Sc2CF2 in P-3m1 by optB88-vdW → V/N 12.5 Å3/atom
HfZrI4Cl2 in C2, +1% biaxial strain in the (001) plane by r²SCAN+D3(BJ) → maximum first-shell bond length around hafnium 2.511 Å, perpendicular strain ε⊥ along the (001) normal -0.132 %